Computed values

hybrid DFT (HSE06) gives a C-on-O substitution in monoclinic HfO₂ (space group P2₁/c, no. 14) (O site with Hf coordination number 4 and average bond distance 2.20 Å, supercell moment 1 μB for charge +1, 0 μB for charge 0, metastable atomic arrangement for charge +1) (remark: one charge is never the lowest (negative U); such energies were too low in their lab check) an Eem for electron capture at q = +1 (vertical, if radiative) of 1.68 eV and a vertical optical transition energy for electron ionization at q = 0 of 4.09 eV.